Ba2Pd8As (Amm2), (011)-oriented surface; DFT (r2SCAN); surface energy: 1.16 J/m²
YCo2Ge2 (I4/mmm), (105)-oriented surface; DFT (r2SCAN); surface energy: 1.43 J/m²